Crystal; System; Method; Remark; Electric quadrupole interaction constant C_Q(⁶⁷Zn) [MHz]
InGaZnO4 in a low-density amorphous state at 4.75 g/cm³; Zn atom (bonded to 4 O at 1.89 to 2.12 Å), quenched sample no. 1, free of defects; HSE06 on r2SCAN geometries; "such values missed their lab check; a learned potential made the glass"; 24.7